Simulation summary

(010) orthorhombic CdSiN$_2$ surface in Pna2$_1$, #33
functional: r2SCAN
surface energy: 1.9 J/m²

trigonal GaAlN$_2$ in P3m1, #156
functional: DD-r2SCANH with spin-orbit coupling
calculated electronic band gap: 5.0 eV

tetragonal CuZn$_2$AlSe$_4$ in I$\bar{4}$2m, #121
functional: derived from a search for surface states (r2SCAN)
remark: may differ on a face or cut of like energy
semilocal E$_g$(surface)/E$_g$(bulk): 100 %

beta-GaS in P6$_3$/mmc, #194
functional: HSE06
calculated electronic band gap: 2.3 eV
expt.: band gap 2.5 eV